Q: What does ωB97M-V//ωB97X-D3(BJ) give for the gas-phase dissociative ionization e⁻ + GeH3(SMe) → GeH2(SMe)⁺ + H + 2 e⁻ (remark: not checked against measurements)?
A: The 0 K thermochemical limit for the reaction is 10.40 eV.

Q: What does r2SCAN-D4//ωB97X-D3(BJ) give for the gas-phase dissociative electron attachment e⁻ + GeEt2Cl2 → GeEtCl2⁻ + C2H5 (remark: not checked against measurements)?
A: The 0 K thermochemical limit for the reaction is 0.19 eV.